- NaCl-type NdN, on the r2SCAN structure: r2SCANh (remark: 4f levels left out) calculated minimum direct band gap 0.73 eV